First-principles data

crystal	symmetry	method	net magnetic moment μ [μB per atom]
Hf₂O₅H₂	#11	hybrid DFT (HSE06)	0.00